Computed values

r2SCAN+rVV10 run on P21/c-HfO2, epitaxially strained to the (101) plane of the polar phase at -1% biaxial strain, in its own lowest-energy orientation (remark: the monoclinic phase is strongly distorted) finished: effective number of nearest neighbors of Hf = 6.0, average bond length lav of Hf = 2.100 Å, effective number of nearest neighbors of O = 3.1, average bond length lav of O = 2.104 Å